harmonic transition-state theory on rev-vdW-DF2 run on surface step Rh(CH2CHCH2)(CO)2* + O* → Rh(CO)2* + CH2CH(CH2)O* on the (100) face of rhodium (remark: this method missed its lab check on barriers; the saddle is only one stage's, and another may be higher; a much lower path may exist; DFT didn't follow the whole path) finished: log10(k_f/s⁻¹) at 200 °C, per site at unit coverages = -0.9, log10(k_f/s⁻¹) at 300 °C, per site at unit coverages = 1.5, log10(k_f/s⁻¹) at 400 °C, per site at unit coverages = 3.1, log10 of the reverse rate coefficient in s⁻¹ per surface site at 300 °C, for unit coverages of the reacting species = 4.9